Simulation summary

Calculations on LaRuGe2 (space group R-3m) with DFT-PBEsol (remark: doubtful) yield an intraband plasma frequency ωp (isotropic average) of 4.380 eV, a basal-plane Drude plasma energy ħω_p of 4.909 eV and a free-carrier plasma energy in the c direction of 3.059 eV.
Calculations on hexagonal La₂ZnCd₃ (space group P6̄m2, hexagonal) with DFT-PBEsol yield a bulk elastic modulus of 54 GPa.
With PET-OMat-S (machine-learned potential), we obtain for tetragonal Ba₂Sr₂Pd (space group P4/mmm, tetragonal) a formation energy of -0.27 eV/atom.
With hybrid DFT (HSE06), we obtain for tetragonal Cs₂Ca₂AsP (space group P4mm, tetragonal) a theoretical minimum vertical band gap of 2.498 eV.